Simulation summary

C on Si's site near the interface of SiO2 on the polar faces of 4H-SiC (3.2 Å into the 4H-SiC from interface 1, the Si face, (0001), of 4H-SiC against SiO2) was studied in HSE06 (remark: one site in one model; one charge is only metastable; this method missed its lab check), where its transition level above valence band of 4H-SiC (+1/0) equals -0.34 eV and its transition level above valence band of 4H-SiC (0/-1) equals 3.40 eV.